Task: estimate the r²SCAN+rVV10 result for the etch step (*Ge)2GeF2 → the surface without it + GeF2(g) (GeF2 leaving; once the site has reacted with 1 HF) on Ge(111), with one H on each top Ge atom (1.25 nm² cell) (remark: the saddle covers only part of the step; the saddle may be that of another motion).
Answer: change in the cell's outward dipole (at the transition state, from the surface before the step) -0.03 e Å

Task: estimate the r²SCAN+rVV10 result for the reaction Si-H* + Zr(MeCp)2Me(OMe) → Si-Zr(MeCp)2(OMe)* + CH4 (ligand exchange on a hydrogen-ended surface) on Si(100)-(2×1):H (one H per dimer atom) (in-plane supercell area of 1.18 nm²).
Answer: change in the cell's outward dipole (after the step, with any gaseous product gone, from the surface before the step) 0.80 e Å

Q: What does r²SCAN+rVV10 give for the etch step (*GeH)(*Si)2Si(OH) + H2O(g) → (*GeH)(*Si)Si(OH)2 + *SiH (H2O breaking the Si-Si back bond) on H-covered Si₀.₅Ge₀.₅(100) surface (2×1, 1 H on each dimer atom) (silicon atom with starting bonds of 1.66 Å to oxygen, 2.35 and 2.36 Å to silicon and 2.47 Å to germanium, losing the 2.36 Å bond, 1.22 nm² simulation cell) (remark: one random arrangement of the alloy)?
A: The change in the cell's outward dipole (at the transition state, from the surface before the step) is 0.25 e Å, the Hirshfeld charge of the reacting O atom (at the transition state) is -0.14 e, the Hirshfeld charge of the reacting H atom (at the transition state) is 0.09 e and the change in the cell's outward dipole (with the products adsorbed, from the surface before the step) is 0.03 e Å.

Q: What does r²SCAN+rVV10 give for the reaction NH3(g) + C2H5* → NH2* + C2H6(g) (exchange with a surface group; the molecule's H atom bonds to the surface group's C atom, and the rest of the molecule stays on the surface) at a surface Al atom on (101̄0) surface of AlN, otherwise clean (a neighbouring N is H-terminated, 1.23 nm² supercell)?
A: The change in the cell's outward dipole (at the transition state, from the surface before the step) is 0.37 e Å and the change in the cell's outward dipole (after the step, with any gaseous product gone, from the surface before the step) is 0.25 e Å.

Task: estimate the r²SCAN+rVV10 result for the etch step (*N)3SiF + CH3F(g) → (*N)2SiF2 + *N(CH3) (CH3F breaking the Si-N back bond) on a-Si₃N₄ (4.3 F nm⁻², 4.3 NH nm⁻²) (reacting Si: initial d(Si-F) = 1.58 Å, d(Si-N) = 1.73, 1.77, 1.80 Å, 1.80 Å bond broken, 1.16 nm² supercell) (remark: its edge-sharing tetrahedra may be unusually reactive; one patch of a glass that a learned potential made; one site of one small amorphous model; the surface is metastable, as it has a lower form).
Answer: change in the cell's outward dipole (with the products adsorbed, from the surface before the step) -0.01 e Å

Q: What does r²SCAN+rVV10 give for the reaction AsH3(g) + CH3* → AsH2* + CH4(g) (exchange with a surface group; the molecule's H atom bonds to the surface group's C atom, and the rest of the molecule stays on the surface) at a surface Ga atom on (110) surface of GaP, otherwise clean (a neighbouring P is H-terminated, 1.25 nm² supercell)?
A: The change in the cell's outward dipole (at the transition state, from the surface before the step) is 0.29 e Å and the change in the cell's outward dipole (after the step, with any gaseous product gone, from the surface before the step) is -0.10 e Å.

Task: estimate the r²SCAN+rVV10 result for the reaction O-H* + GeBr4 → O-GeBr3* + HBr (first ligand exchange) on hydroxylated α-Al₂O₃(0001) slab carrying 15.3 bridging OH groups per square nanometre (in-plane supercell area of 1.37 nm²).
Answer: change in the cell's outward dipole (after the step, with any gaseous product gone, from the surface before the step) -0.40 e Å

Q: What does r²SCAN+rVV10 give for the reaction O-Ta(NtBu)(NMe2)2* + H2O → O-Ta(NtBu)(NMe2)(OH)* + HNMe2 (co-reactant's ligand exchange; following O-H* + Ta(NtBu)(NMe2)3 → O-Ta(NtBu)(NMe2)2* + HNMe2; the grafted Ta is bonded to one O of the surface) on (101)-oriented alpha-cristobalite SiO₂ with a silanol number of 4.9 OH/nm2 (all single silanols) (in-plane supercell area of 1.63 nm²)?
A: The change in the cell's outward dipole (after the step, with any gaseous product gone, from the surface before the step) is -0.11 e Å.